Q: What does r2SCAN+rVV10 give for SiNBr (Pca2$_1$) (window: 140 170)?
A: The wavenumber of the most intense Raman band in the 140–170 cm⁻¹ region is 161 cm-1, the scattering efficiency S of the strongest band at Raman shifts from 140 to 170 cm⁻¹ is 5.2 10⁻⁹ per cm and steradian, the combined scattering efficiency of all Raman peaks from 140 to 170 cm⁻¹ (longitudinal optical phonons omitted) is 5.2 10⁻⁹ per cm and steradian, the Raman peak area ratio A(strongest, 140–170 cm⁻¹)/A(total above 50 cm⁻¹) for non-LO modes is 1 % and the highest Γ-point phonon frequency without LO–TO splitting is 980 cm-1.